Simulation summary

[LDA] Mg4SeTe3 (Cm), (010) surface, 4.5 Å film: VBM depth below vacuum = 6.13 eV
[SCAN] (110)-oriented ordered Hf₀.₅Ti₀.₅O₂ surface (I4₁md), film thickness 9.4 Å: VBM depth below vacuum = 8.00 eV
[PBEsol] In6AlGaTe7S (Cm): formation energy referenced to the Amm2 phases of In₆Ga₂Te₇S and In₆Al₂Te₇S = -1.945 meV per atom
[HSEsol] α-GeTe (R3m), (11-20) surface, 10.6 Å film: VBM depth below vacuum = 5.24 eV
[PBE+D3(BJ)] SnPt3S8 (P-3m1), sheet, 1 layer: cleavage energy = 0.48 J m-2
[HSE06] SnSi₅C₆ (Cm): theoretical largest gap near EF = 2.893 eV, theoretical energy gap between occupied and unoccupied states = 2.893 eV
[PBEsol] (001)-oriented dicesium telluride surface (Pnma), film thickness 17.1 Å: electron affinity (EA) = 1.35 eV [experimental value: Cs2Te (Pnma): electron affinity 0.2 eV (p-type)]
[RPBE] metallic silver, film with its surfaces parallel to the (001) planes, ~10 Å thick, outermost Ag replaced by Ir: work function Φ = 5.44 eV